DFT results

According to r2SCAN+rVV10, the reaction Zn-O + H2 → Zn-H + H-O of one molecule with one Zn-O bond in amorphous InGaZnO4 network (at one 1.99 Å bond picked as typical, with the attacked Zn bonded to 4 O, and the leaving O to 3 Zn and 1 In at angles of 107°, 108° and 126° to the bond, in the product) (remark: a learned potential made the glass; other bonds change too; reducing the cations instead may be far more favourable) has a Bader charge of the attacked Zn of 1.19 e, a Bader charge of the leaving O of -1.28 e, a Bader charge of the molecule's attacking H of -0.41 e and a Bader charge of the transferred H of 0.53 e.